Computed values

Q: What does r²SCAN give for the recoil ejection of ZrF from the surface of initially bare monoclinic ZrO2(-111), then modified (O replaced by 2 F: 0.8 per nm²) (kick along the outward normal to the group ZrF as a whole with ligands that it shared with its neighbours, which has 5 Zr-O, 1 Zr-F and 1 F-Zr bonds to the surface and whose Zr lies 1.15 Å below the highest atom, 1.33 nm² cell at 0 K)?
A: The mean Zr–O anchoring bond length, pre-kick is 2.13 Å, the length of the Zr-F bond anchoring it to the surface prior to recoil is 2.78 Å, the length of the F-Zr bond anchoring it to the surface prior to recoil is 2.16 Å, the Zr-F interatomic distance within the group, before the kick is 2.17 Å, the total Bader charge of the group before recoil is 1.91 e and the net atomic charge from Bader analysis of the Zr atom about to be kicked is 2.69 e.